Computed values

compound & symmetry & system & functional & result \\
\hline
SeTiO$_4$ & Cmmm & - & DFT-PBEsol & hole mass (harmonic mean over directions) 1.634 m_e \\
beta-quartz SiO$_2$ & - & under uniaxial strain of +1.2% in the [1-100] direction & DFT-PBE & energy relative to the unstrained cell 0.802 meV/atom; uniaxial stress, positive in tension 1.556 GPa \\